Computed values

compound & symmetry & system & theory & remark & result \\
\hline
InGaZnO4 (amorphous) & - & Zn atom (bonded to 4 O; 2.48 Å from the defect) at interstitial H (charge +1; as a hydroxyl; nearest metals Ga at 2.4 Å, Zn at 2.5 Å, In at 2.7 Å, Ga at 2.8 Å and In at 3.1 Å) & DFT (r2SCAN) & such values missed their lab check; a learned potential made the glass & zinc-67 quadrupolar coupling C_Q 18.8 MHz; electric-field-gradient (EFG) asymmetry η 0.45 \\
wurtzite GaN with Hf on 18.8% of the cation sites and compensating vacancies on 6.25% of the cation sites & - & stress-free, one quasi-random Ga36Hf9N48 cell & r2SCAN+rVV10 & - & average Bader charge of Ga 1.66 e; average Bader charge of Hf 2.36 e; average Bader charge of N -1.69 e \\
cubic Sc2O3 & Ia-3 & vacancy of O next to a vacancy of Sc, charge -1, on the Sc site with 6 O at 2.08 to 2.16 Å, atom: Sc with 6 O at 1.99 to 2.23 Å, 3.1 Å from the defect & PBEsol ΔSCF on r2SCAN geometries & such values missed their lab check, which had only other elements & Sc 2p core-level shift relative to the same site in the perfect crystal -0.68 eV; Sc 2p binding energy minus its site-averaged value in the defect-free lattice -0.62 eV \\
CsCl-type NiAl(110) on both sides of 7 atomic planes of Ta-terminated rock-salt TaN(111) & - & stack listed bottom to top, 8:11:8 surface unit cells, maximum strain 2.4%, twist between close-packed rows of successive crystals 8° then 8° & RPBE & the same calculation in r2SCAN missed its lab check; an idealized interface & adhesion work between TaN and the top NiAl 3.42 J/m2 \\
V_O in amorphous In-Ga-O (In:Ga = 1:5 at. ratio) & - & number of atoms: 180, sample index: 1 & DFT (r2SCAN) & a learned potential made the glass; not checked against measurements; the RPA puts such levels lower in energy & depth of the thermodynamic transition level ε(+2/0) below the CBM, using the most stable site for each charge -0.24 eV \\
amorphous InGaO_x (In/Ga = 1/1) & - & O atom (neighbours Ga at 1.94 Å (which has 5 O), In at 2.10 Å (4 O), In at 2.24 Å (6 O), In at 2.27 Å (6 O); 3.38 Å from the defect) at an O vacancy (charge +1; the missing O was bonded to 1 In and 2 Ga; nearest metals Ga at 1.7 Å, In at 1.9 Å, Ga at 2.5 Å, Ga at 3.3 Å and In at 3.4 Å) & DFT (r2SCAN) & not checked against measurements; a learned potential made the glass; this form is never the stable one in HSE06 & oxygen-17 isotropic hyperfine coupling (HFC) -22.2 MHz; ¹⁷O hyperfine coupling A_xx (smallest-magnitude principal value) -12.8 MHz; ¹⁷O hyperfine principal value (intermediate in magnitude) -12.9 MHz; largest-magnitude principal value of the ¹⁷O hyperfine tensor -40.8 MHz \\
a-InGaZnO (In:Ga:Zn = 4:2:3) & - & In atom (bonded to 6 O; 3.57 Å from the defect) at an O vacancy holding one H (charge +1; as H on metal; the missing O was bonded to 3 In and 1 Zn; nearest metals In at 2.1 Å, In at 2.3 Å, Zn at 2.4 Å, In at 2.7 Å and Zn at 3.1 Å) & LAK on r2SCAN geometries & such values missed their lab check, which had only other elements; a learned potential made the glass & ¹¹⁵In quadrupole coupling C_Q (eQV_zz/h) 224 MHz \\
amorphous In-Ga-Zn oxide (In:Ga:Zn = 1:1:4) & - & O atom (neighbours Zn at 1.90 Å (which has 3 O), Ga at 1.93 Å (5 O), In at 2.16 Å (4 O); 2.15 Å from the defect) at an O vacancy (charge +2; the missing O was bonded to 1 In and 3 Zn; nearest metals In at 1.6 Å, Zn at 2.5 Å, Zn at 2.5 Å, Zn at 2.7 Å and Ga at 3.0 Å), 1 eV broadening, energy scale calibrated to ZnO's measured peak & LAK with a full core hole on r2SCAN geometries & such values missed their lab check; a learned potential made the glass & 5th peak energy in O K-XANES (of 5 peaks) 544.0 eV \\
amorphous SiO2 (4.1 OH/nm²) & - & etch step (*O)Si(OH)3 + H2O(g) → *OH + Si(OH)4(g) (H2O breaking the last Si-O back bond, with a neighbouring group of the surface as the proton's relay; once the site has reacted with 1 H2O), site with one Si atom initially bonded to four O atoms (1.61, 1.62, 1.63, 1.64 Å), 1.45 nm² surface cell & transition-state theory on rev-vdW-DF2//r2SCAN+rVV10 & r2SCAN+rVV10 missed its lab check on barriers; one patch of a glass that a learned potential made; one site of one small amorphous model; the products lie above the transition state; the surface is metastable, as it has a lower form & log10 of the pseudo-first-order rate constant in s⁻¹ per free site, from the gas at 1 Torr and 25 °C -7.9; log10 of the pseudo-first-order rate constant in s⁻¹ per free site, from the gas at 1 Torr and 250 °C -4.1; log10 of the pseudo-first-order rate constant in s⁻¹ per free site, from the gas at 1 Torr and 600 °C -2.0; log10 of the first-order rate constant in s⁻¹ for reaction of the adsorbed reactant at 25 °C -6.0; log10 of the first-order rate constant in s⁻¹ for reaction of the adsorbed reactant at 250 °C 1.6; log10 of the first-order rate constant in s⁻¹ for reaction of the adsorbed reactant at 600 °C 5.5 \\
unmodified (-111) face of monoclinic-phase ZrO2 & - & etch step *Zr + *OH + HBr(g) → *Zr-Br + H2O(g) (HBr turning OH into H2O; once the site has reacted with 1 HBr), 1.33 nm² slab cell & r2SCAN+rVV10 & not checked against measurements; other bonds change too & overall reaction energy at the most favorable site found, separated reactants to separated products -0.38 eV \\
reaction Al(CF3)Cl(g) + e⁻ → AlCl(g) + CF3⁻(g) & - & - & ωB97M-V//ωB97X-D3(BJ) & not checked against measurements & minimum energy thermochemically required for the reaction at 0 K -0.65 eV \\
OH-terminated amorphous TiO2 (4.1 OH nm⁻²) & - & reaction [C4H9S]* + Ru(EtCp)2 → EtCp* + [C4H9S]Ru(EtCp) (Ru(EtCp)2 = bis(ethylcyclopentadienyl)ruthenium) at a full inhibitor layer of butanethiol (bound by BuSH + OH* → C4H9S* + H2O; 2.7 per nm²), lateral cell area 1.46 nm², under 10 Pa of gas & transition-state theory on rev-vdW-DF2//r2SCAN+rVV10 & not checked against measurements; from a constrained structure, not a true saddle; one patch of a glass that a learned potential made; the constraint may raise the top; the products lie above the transition state; the separated products may be too high; with estimated vibrations & log10 of the net turnover frequency in s⁻¹ at 150 °C, neglecting competing reactions -17.6; log10 of the net turnover frequency in s⁻¹ at 250 °C, neglecting competing reactions -14.5; log10 of the net turnover frequency in s⁻¹ at 350 °C, neglecting competing reactions -12.5 \\
the aqueous conversion of [Co(C3H6NO2)(H2O)4]⁺ (octahedral, quartet, ligand bound by 1 amine N and 1 carboxyl O) to [Co(C3H6NO2)(H2O)5]⁺ (octahedral, quartet, ligand bound by 1 amine N) & - & balanced by liquid water; ligand, in any protonation state: L-alaninate & r2SCAN-D4/SMD//B3LYP-D4 with no outer waters & not checked against measurements & ΔG° at 25 °C 35.4 kJ/mol \\
O vacancy with added S near the amorphous HfO2/amorphous In2O3 interface & - & a-In2O3 side of interface 1, d = 0.6 Å & hybrid DFT (HSE06) & one site in one model; one charge is only metastable; the glass itself may hold the carrier; the passivant doesn't stay bonded at the defect; includes a wider rearrangement of the stack; this method missed its lab check & (+4/+3) charge transition level above the a-In2O3 VBM 2.85 eV \\
hydrogenated amorphous SiCN with 39 atomic percent hydrogen (simulated as Si36N22C28H54) & - & reaction Si-H + HF → Si-F + H2 of one molecule with one Si-H bond, at one 1.5 Å bond picked for a low product, with the attacked Si bonded to 1 H, 2 N and 1 C, and the leaving H to 1 Si & PBE0-D3(BJ) on r2SCAN+rVV10 geometries & the same calculation in r2SCAN+rVV10 missed its lab check on reaction energies; the glass is a bond-switching model & overall reaction energy from the separated molecule and glass to the reacted glass and gaseous by-product (negative if exothermic) -1.41 eV \\
H/Si(100)-(2×1) (1 H per dimer atom, then H → F at 1.7 nm⁻²) & - & recoil ejection of SiF from the surface, SiF recoiling as a unit along the outward normal, bound to the surface by 3 Si–Si bonds, its Si initially 1.51 Å below the uppermost atom, 1.18 nm² supercell at 0 K & PBEsol on r2SCAN geometries & the same calculation in r2SCAN missed its lab check on differences between elements' cohesive energies & neutral SiF removal energy at frozen geometry 6.41 eV \\
5-fold site of α-AlF3(01-12) & - & reaction Al* + 3 F* + 3 NH3(g) → Al vacancy + Al(NH2)3(g) + 3 HF(g) at a top Al atom (originally bonded to 5 F), 1.92 nm² slab cell & HSE06-D3(BJ)//r2SCAN+rVV10 & r2SCAN+rVV10 missed its lab check on which materials etch & overall reaction energy per atom removed 8.09 eV \\
W(110) (clean surface) & - & Cl atom (in AlCl; bonded to Al) of reacted AlCl3 (split into AlCl (on W) and 2 × Cl (on W)), surface coverage 0.88 nm⁻² & RPBE ΔSCF on r2SCAN+rVV10 geometries & not checked against measurements; other products may be lower; a charge-transfer final state, so the main line may lie higher & Cl 2p3/2 binding energy shift relative to Cl bonded to Al in gas-phase AlCl3 (work function of the adsorbate-free surface added) -2.89 eV \\
a shorted capacitor of polar (Pca21) Hf0.5Zr0.5O2 (111) between Ru(0001) electrodes & - & 6 cation planes thick, ordered alloy, hcp Ru strained to fit the film, abrupt single-domain model, polarization counted from cubic fluorite, polarized from bottom to top, with one added O atom just under cation plane 2 from the bottom (by its place in the cubic fluorite), one per 45 Å², neutral cell & r2SCAN+rVV10 & not checked against measurements; the defect is spread over several sites & distance from the added O to the nearest Zr (after relaxation) 2.07 Å; distance from the added O to the nearest O (after relaxation) 2.45 Å; distance from the added O to the nearest Hf (after relaxation) 2.08 Å \\
bare TiN(100) slab & - & reaction SiMe3(NEt2) → SiMe3* + NEt2* (SiMe3(NEt2) = (diethylamino)trimethylsilane), in-plane cell area 1.16 nm² & rev-vdW-DF2//r2SCAN+rVV10 & r2SCAN+rVV10 missed its lab check on barriers & ΔE‡ (from the adsorbed state) 1.42 eV; apparent barrier (transition state vs. separated reactants) 0.63 eV \\
the reaction 1/2 [RhCl(CO)2]2(g) + 1/2 [AlCl3]2(g) + 2 H2(g) → RhAl(s) + 2 CO(g) + 4 HCl(g) & - & - & RPBE//rev-vdW-DF2 & this method missed its lab check, putting depositions too far uphill & E_elec(products) − E_elec(reactants) 2.89 eV; free energy change of the reaction at 200 °C, 1 bar of each gas 0.72 eV; free energy change of the reaction at 300 °C, 1 bar of each gas 0.30 eV; free energy change of the reaction at 400 °C, 1 bar of each gas -0.12 eV \\
isolated neutral C–Pd atom pair & - & lowest electronic state found, classical scattering, repulsive part of the potential, Pd projectile on a stationary C target, lab-frame energy & scalar-relativistic r2SCAN & not checked against measurements & nuclear stopping cross section per target atom at a projectile energy of 986 eV 418 eV Å²; nuclear stopping cross section per target atom at a projectile energy of 2958 eV 776 eV Å²; nuclear stopping cross section per target atom at a projectile energy of 9860 eV 1270 eV Å²; nuclear stopping cross section per target atom at a projectile energy of 29581 eV 1670 eV Å² \\
In on Sn's site in free-standing monolayer SnSe (puckered) & - & - & hybrid DFT (HSE06) & - & most stable charge state for E_F at midgap -1 e; highest accessible stable charge state q 1 e; q_min (stable charge states) -1 e \\
the gas-phase dissociation Mg(SiH3)Cl⁻ → Mg(SiH3) + Cl⁻ & - & - & ωB97M-V//ωB97X-D3(BJ) & not checked against measurements & dissociation energy D_0 2.06 eV \\